At the DFT (r2SCAN) level, D024 HfPd3 (P6_3/mmc, No. 194) shows a density of 13.10 g cm⁻³, a decomposition energy ΔEd (compound minus competing phases) of -121 meV atom⁻¹, an atomisation energy per atom of 5.55 eV atom⁻¹ and a DOS at the Fermi level of 0.15 per eV per atom.

At the DFT (PBE) level, TlDy2SCl5 (C2/c, No. 15) shows a density of 4.90 g cm⁻³ and a decomposition energy ΔEd (compound minus competing phases) of 26 meV atom⁻¹.

According to DFT (r2SCAN), strontium perchlorate (P-1, No. 2) has a density of 3.39 g cm⁻³, a decomposition energy ΔEd (compound minus competing phases) of 106 meV atom⁻¹ and an atomisation energy per atom of 3.16 eV atom⁻¹. As measured, Sr(ClO4)2 (phase not stated) has a density of 2.973 g/cm³.

According to DFT (r2SCAN), Be2SiON2 (Cmc2_1, No. 36) has a density of 3.17 g cm⁻³, a decomposition energy ΔEd (compound minus competing phases) of 28 meV atom⁻¹ and an atomisation energy per atom of 6.01 eV atom⁻¹.

According to DFT (PBE), cubic perovskite KMnF3 (Pm-3m) has a density of 3.30 g cm⁻³, a decomposition energy ΔEd (compound minus competing phases) of -24 meV atom⁻¹ and an atomisation energy per atom of 4.21 eV atom⁻¹. As measured, it has a density of 3.395 g/cm³ (perovskite, pycnometry).

According to DFT (PBE), SrCrF4 (I4/mcm, No. 140) has a density of 3.91 g cm⁻³, a decomposition energy ΔEd (compound minus competing phases) of 52 meV atom⁻¹ and an atomisation energy per atom of 4.83 eV atom⁻¹. Measurements on SrCrF4 (I-4c2) find a density of 4.07 g/cm³ (X-ray density, X-ray diffraction).

According to r2SCAN+U, LiMnO2 (P21/c) has a density of 4.36 g cm⁻³ and a decomposition energy ΔEd (compound minus competing phases) of -37 meV atom⁻¹. In experiments on LiMnO2 (orthorhombic, Pmmn), the density is 4.2 g/cm³.

At the DFT (r2SCAN) level, KSi2BO6 (P1, No. 1) shows a density of 2.72 g cm⁻³, a decomposition energy ΔEd (compound minus competing phases) of 48 meV atom⁻¹ and an atomisation energy per atom of 6.15 eV atom⁻¹.

According to r2SCAN+U, NaCuNiF6 (P-31c, No. 163) has a density of 3.91 g cm⁻³ and a decomposition energy ΔEd (compound minus competing phases) of -6 meV atom⁻¹.

At the r2SCAN+U level, CoGeF8 (P-43m, No. 215) shows a density of 3.00 g cm⁻³ and a decomposition energy ΔEd (compound minus competing phases) of 38 meV atom⁻¹.

According to DFT (PBE), TiRuSi (Ima2, No. 46) has a density of 6.85 g cm⁻³, a decomposition energy ΔEd (compound minus competing phases) of -31 meV atom⁻¹, an atomisation energy per atom of 6.40 eV atom⁻¹ and a DOS at the Fermi level of 0.35 per eV per atom.

According to DFT (r2SCAN), Co3Au5Ga4 (P4/mmm, No. 123) has a density of 13.84 g cm⁻³, a decomposition energy ΔEd (compound minus competing phases) of 54 meV atom⁻¹, an atomisation energy per atom of 3.65 eV atom⁻¹ and a DOS at the Fermi level of 0.31 per eV per atom.

At the r2SCAN+rVV10 level, Na5TaO5 (C2/c) shows a density of 4.14 g cm⁻³, a decomposition energy ΔEd (compound minus competing phases) of 10 meV atom⁻¹ and an atomisation energy per atom of 4.79 eV atom⁻¹.

According to r2SCAN+rVV10, vacancy-ordered double perovskite cesium titanium bromide has a density of 4.39 g cm⁻³, a decomposition energy ΔEd (compound minus competing phases) of -82 meV atom⁻¹ and an atomisation energy per atom of 3.46 eV atom⁻¹.

At the DFT (r2SCAN) level, CaThH6 (R-3m, No. 166) shows a density of 5.85 g cm⁻³, a decomposition energy ΔEd (compound minus competing phases) of 11 meV atom⁻¹, an atomisation energy per atom of 3.35 eV atom⁻¹ and a DOS at the Fermi level of 0.03 per eV per atom.

At the DFT (PBE) level, TlTaF6 (R-3m, No. 166) shows a density of 5.48 g cm⁻³, a decomposition energy ΔEd (compound minus competing phases) of -137 meV atom⁻¹ and an atomisation energy per atom of 5.13 eV atom⁻¹.

According to r2SCAN+rVV10, Rb2TlInSe4 (I-42m, No. 121) has a density of 5.54 g cm⁻³, a decomposition energy ΔEd (compound minus competing phases) of 2 meV atom⁻¹ and an atomisation energy per atom of 3.15 eV atom⁻¹.

According to DFT (PBE), K2PtSe2 (Immm, No. 71) has a density of 5.11 g cm⁻³, a decomposition energy ΔEd (compound minus competing phases) of -71 meV atom⁻¹ and an atomisation energy per atom of 3.42 eV atom⁻¹.

According to DFT (r2SCAN), Li2CrO4 (I-42d) has a density of 2.67 g cm⁻³, a decomposition energy ΔEd (compound minus competing phases) of 13 meV atom⁻¹ and an atomisation energy per atom of 4.70 eV atom⁻¹. In experiments on Li2CrO4 (phenacite structure, R-3), the density is 2.426 g/cm³.

According to DFT (r2SCAN), Li3SnP2 (P-3m1, No. 164) has a density of 3.46 g cm⁻³, an atomisation energy per atom of 2.89 eV atom⁻¹ and a DOS at the Fermi level of 0.29 per eV per atom.

According to DFT (r2SCAN), BaMgSi (P4/nmm, No. 129) has a density of 3.70 g cm⁻³, a decomposition energy ΔEd (compound minus competing phases) of -98 meV atom⁻¹, an atomisation energy per atom of 3.28 eV atom⁻¹ and a DOS at the Fermi level of 0.08 per eV per atom. As measured, BaMgSi (P4/nmm) has a density of 3.81 g/cm³ (anti-PbFCl type, directly measured density).

At the r2SCAN+U level, FeCl2F (C2, No. 5) shows a density of 3.25 g cm⁻³ and a decomposition energy ΔEd (compound minus competing phases) of 123 meV atom⁻¹.

At the DFT (r2SCAN) level, ThAu2Ge2 (C2/m, No. 12) shows a density of 12.33 g cm⁻³, a decomposition energy ΔEd (compound minus competing phases) of 41 meV atom⁻¹, an atomisation energy per atom of 4.61 eV atom⁻¹ and a DOS at the Fermi level of 0.23 per eV per atom.

According to DFT (r2SCAN), Y3Mg3Co4 (Amm2, No. 38) has a density of 4.70 g cm⁻³ and an atomisation energy per atom of 3.70 eV atom⁻¹.